Within r2SCAN+D3(BJ), a two-dimensional crystal of BiSbSe2Te (two layers, parallel, Se over Te) is found to have an E_vac − E_VBM of 5.42 eV.

Within rSCAN, a two-dimensional crystal of WSSe (two layers, parallel, S over W) (remark: doubtful) is found to have an E_vac − E_VBM of 4.56 eV.

A two-dimensional crystal of InSbSeTe2 was studied in r²SCAN (remark: doubtful), where its E_vac − E_VBM equals 5.61 eV.

Within PBE, a two-dimensional crystal of tungsten disulphide (WS2) (two layers, turned 180°, S over S) is found to have an E_vac − E_VBM of 5.34 eV.

A sheet of MoSSe was studied in r²SCAN (remark: doubtful), where its E_vac − E_VBM equals 5.46 eV.

A two-dimensional crystal of molybdenum ditelluride (MoTe2) (two layers, turned 180°, Te over a hollow) was studied in optB88-vdW, where its E_vac − E_VBM equals 5.14 eV.

Within PBEsol+D3(BJ), a sheet of Sb2SeTe2 (two layers, turned 180°, Te over Sb) (remark: doubtful) is found to have an E_vac − E_VBM of 5.16 eV.

A sheet of Bi2Se2Te (two layers, turned 180°, Se over Te) was studied in LDA, where its E_vac − E_VBM equals 5.82 eV.

Within PBE+D3(BJ), a two-dimensional crystal of molybdenum disulphide (MoS2) (two layers, turned 180°, S over a hollow) is found to have an E_vac − E_VBM of 5.43 eV.

Within rev-vdW-DF2, a sheet of GeBrI (two layers, turned 180°, I over Ge) (remark: doubtful) is found to have an E_vac − E_VBM of 6.60 eV.

A two-dimensional crystal of gallium(II) selenide (GaSe) was studied in LDA, where its E_vac − E_VBM equals 6.03 eV.

A two-dimensional crystal of germanium carbide (GeC) (two layers, parallel, C over a hollow) was studied in rev-vdW-DF2 (remark: doubtful), where its E_vac − E_VBM equals 5.12 eV.

A sheet of InSe (two layers, parallel, Se over Se) was studied in PBE+D3(BJ), where its E_vac − E_VBM equals 5.73 eV.

Within rVV10, a two-dimensional crystal of WSeTe (two layers, turned 180°, Se over W) (remark: doubtful) is found to have an E_vac − E_VBM of 4.17 eV.

Within r2SCAN+D3(BJ), a two-dimensional crystal of indium monotelluride (InTe) (two layers, turned 180°, Te over Te) is found to have an E_vac − E_VBM of 5.43 eV.

Within LDA, a two-dimensional crystal of tungsten telluride (WTe2) is found to have an E_vac − E_VBM of 4.24 eV.

Within PBEsol+D3, a two-dimensional crystal of InGaSSe is found to have an E_vac − E_VBM of 5.78 eV.

Within PBEsol, a sheet of MoSeTe (two layers, parallel, Se over Te) (remark: doubtful) is found to have an E_vac − E_VBM of 4.31 eV.

Within SCAN, a two-dimensional crystal of gallium(II) sulfide (GaS) (two layers, turned 180°, S over Ga) is found to have an E_vac − E_VBM of 6.19 eV.

Within PBE+D3(BJ), a two-dimensional crystal of tin(IV) sulfide (SnS2) (two layers, parallel, S over a deeper S) is found to have an E_vac − E_VBM of 6.72 eV.

Within PBE+D3(BJ), a sheet of SnSiCS (two layers, parallel, Sn over S) (remark: doubtful) is found to have an E_vac − E_VBM of 3.57 eV.

A sheet of BiSbSe3 (two layers, parallel, Se over Sb) was studied in PBE+D4 (remark: doubtful), where its E_vac − E_VBM equals 5.36 eV.

Within r2SCAN+rVV10, a two-dimensional crystal of BiSbSTe2 (remark: doubtful) is found to have an E_vac − E_VBM of 6.27 eV.

Within PBE+D3(BJ), a sheet of PtSe2 (two layers, parallel, Se over Pt) is found to have an E_vac − E_VBM of 5.15 eV.

Within PBE+D3(BJ), a two-dimensional crystal of Al2SeS (two layers, parallel, Se over S) (remark: doubtful) is found to have an E_vac − E_VBM of 5.94 eV.

Within PBE+D3(BJ), a sheet of InS (two layers, parallel, S over S) is found to have an E_vac − E_VBM of 6.20 eV.

Within revPBE+D3(BJ)+SOC, a two-dimensional crystal of Cd2AsI (two layers, turned 180°, I over a hollow) (remark: doubtful) is found to have an E_vac − E_VBM of 3.99 eV.

Within rev-vdW-DF2, a two-dimensional crystal of molybdenum diselenide (MoSe2) (two layers, turned 180°, Se over Se) is found to have an E_vac − E_VBM of 5.55 eV.

A two-dimensional crystal of MoSTe was studied in HSE06@PBE (remark: doubtful), where its E_vac − E_VBM equals 6.06 eV.

A two-dimensional crystal of SbNbC2 (two layers, turned 180°, Sb over Sb) was studied in SCAN (remark: doubtful), where its E_vac − E_VBM equals 5.79 eV.

Within HSE06@PBE, a two-dimensional crystal of InGaSeTe (remark: doubtful) is found to have an E_vac − E_VBM of 5.24 eV.

Within rev-vdW-DF2, a sheet of CoCl2 (two layers, parallel, Cl over Co) is found to have an E_vac − E_VBM of 6.39 eV.